Simulation summary

r²SCAN+rVV10 run on NaCuAl2Te4 (I-4) finished: ρ_calc = 4.48 g/cm^3, energy relative to the most stable decomposition products = 61 meV per atom, E_coh = 3.39 eV/atom
r²SCAN run on SrRuO4 (P-6) finished: ρ_calc = 4.22 g/cm^3, energy relative to the most stable decomposition products = 54 meV per atom, E_coh = 5.00 eV/atom
r²SCAN+rVV10 run on NH4Mo6S12·3NH3 (Pm) finished: ρ_calc = 3.43 g/cm^3, energy relative to the most stable decomposition products = 6 meV per atom, E_coh = 4.17 eV/atom, density of states at the Fermi level = 0.16 per eV per atom
r²SCAN+D4 run on Y2Te3 (C2/m) finished: ρ_calc = 5.33 g/cm^3, energy relative to the most stable decomposition products = 51 meV per atom
r²SCAN run on Lu2Pd (I4/mmm) finished: ρ_calc = 10.68 g/cm^3, E_coh = 4.83 eV/atom, density of states at the Fermi level = 0.769 per eV per atom
r²SCAN run on Li2InRhF8 (P2_12_12) finished: ρ_calc = 4.82 g/cm^3, energy relative to the most stable decomposition products = 12 meV per atom, E_coh = 4.11 eV/atom
r²SCAN+rVV10 run on CdS2 (Pnnm) finished: ρ_calc = 4.55 g/cm^3, energy relative to the most stable decomposition products = 58 meV per atom, E_coh = 2.96 eV/atom
r²SCAN+D4 run on Ti4Sb7Se17 (P1) finished: ρ_calc = 5.15 g/cm^3, energy relative to the most stable decomposition products = 55 meV per atom, density of states at the Fermi level = 0.17 per eV per atom
r²SCAN run on CsRbZn8Sb2Te6O32 (P2) finished: ρ_calc = 5.70 g/cm^3, energy relative to the most stable decomposition products = 51 meV per atom, E_coh = 3.84 eV/atom
r²SCAN run on LiSc2Nb6O11 (P-3m1) finished: ρ_calc = 5.73 g/cm^3, E_coh = 6.75 eV/atom, density of states at the Fermi level = 0.204 per eV per atom
r²SCAN+rVV10 run on defect chalcopyrite ZnAl2Se4 finished: ρ_calc = 4.35 g/cm^3, energy relative to the most stable decomposition products = -28 meV per atom, E_coh = 3.83 eV/atom [observed: density = 4.37 g/cm³ (direct experimental density, not x-ray)]
r²SCAN+D4 run on MoS (P63/m) finished: ρ_calc = 5.18 g/cm^3, density of states at the Fermi level = 0.445 per eV per atom
r²SCAN run on Hf2Zr6N (P-3m1) finished: ρ_calc = 8.16 g/cm^3, energy relative to the most stable decomposition products = 57 meV per atom, E_coh = 6.16 eV/atom, density of states at the Fermi level = 0.79 per eV per atom
r²SCAN+U run on Sr7LuMn8Se8O48 (P1) finished: ρ_calc = 4.90 g/cm^3, energy relative to the most stable decomposition products = 97 meV per atom
r²SCAN run on Y9C3O2NF6 (Cm) finished: ρ_calc = 5.34 g/cm^3, E_coh = 6.26 eV/atom, density of states at the Fermi level = 0.18 per eV per atom
r²SCAN+rVV10 run on Sr4Sb6O19 (I23) finished: ρ_calc = 5.65 g/cm^3, energy relative to the most stable decomposition products = 31 meV per atom, E_coh = 4.92 eV/atom